First-principles data

When a Si atom (bonded to 1 H at 1.47 Å, 2 O at 1.61 to 1.62 Å and 1 N at 1.72 Å; 1.9 Å from the defect's centre; 4.6 Å into the amorphous Si4O5N2 from the other interface) at an O vacancy (charge +1; spin moment 1 μB; 4.7 Å into the amorphous Si4O5N2 from the interface) in a stack of Si4O5N2 layer on the (001) surface of silicon is calculated with PBEsol ΔSCF on HSE06 geometries (remark: atoms' shifts narrowly missed their lab check; one small model of the interface; atoms move off their sites; a bond of the stack has broken; the frozen core made Si's shifts 12% too large in test molecules; includes this model's interface dipole), the initial-state part of the Si 2p shift (relative to the mean line inside the Si without the defect) is 1.03 eV and the final-state (screening) part of the Si 2p shift (relative to the mean line inside the Si without the defect) is 2.06 eV.
We ran PBEsol ΔSCF on HSE06 geometries on a Si atom (bonded to 4 N at 1.66 to 1.85 Å; 2.8 Å from the defect's centre; 4.5 Å into the amorphous Si3N4 from the other interface) at a Si dangling bond (backed by three N) with Sb in place of the Si (charge +1; spin moment 1 μB; 6.7 Å into the amorphous Si3N4 from the interface) in a stack of SiO2-on-Si3N4 structure (remark: atoms' shifts narrowly missed their lab check; one small model of the interface; the frozen core made Si's shifts 12% too large in test molecules) and found that its initial-state part of the Si 2p shift (relative to the same atom without the defect) is 0.45 eV and its final-state (screening) part of the Si 2p shift (relative to the same atom without the defect) is -0.23 eV.